Mo$_{4}$Cu$_{3}$ intermetallic (space group Fmmm) (+3.6% uniaxial strain along [001]) was studied in PET-OMAD-S (machine-learned potential), where its average volume per atom equals 13.9 Å³/atom.

Ta8SeS3 (space group I4mm) (at 3 GPa) was studied in r²SCAN+D3(BJ), where its average volume per atom equals 16.8 Å³/atom.

B7N5P2 (space group R3m) (-1.5% biaxial strain in the (11-20) plane) was studied in DFT-r2SCAN, where its unit-cell edge length c equals 47.17 Å, its theoretical density equals 3.396 g/cc, its average nearest-neighbor distance ⟨d$_{NN}$⟩ equals 1.589 Å, its shortest N–neighbor distance in the first coordination shell equals 1.536 Å, its maximum distance from N to its first-shell neighbors equals 1.665 Å and its ε$_{⊥}$ (normal to the (11$\bar{2}$0) plane) equals 0.541 %.

Rb$_{4}$NaH$_{5}$ (rubidium sodium hydride) (space group R$\bar{3}$m) was studied in DFT-HSE06, where its theoretical energy gap equals 3.90 eV.

Within PET-OMat-S (machine-learned potential), Ta$_{3}$VCo$_{2}$ intermetallic (space group Fmm2) is found to have a formation energy per atom of -0.18 eV atom⁻¹.

Within MACE-MPA-0 (machine-learned potential), Sn3Ga (space group Pm-3m) is found to have a B$_{0}$ of 55 GPa.

Within DFT-r2SCAN, In$_{4}$GeS$_{3}$ (space group I4/mmm) is found to have an average volume per atom of 22.1 Å³/atom.

Within r²SCAN+D4, C$_{4}$H$_{10}$N$_{2}$O$_{2}$ (space group Pnma) is found to have a hole effective mass m$_{h}$* harmonically averaged over directions of 3.195 m₀.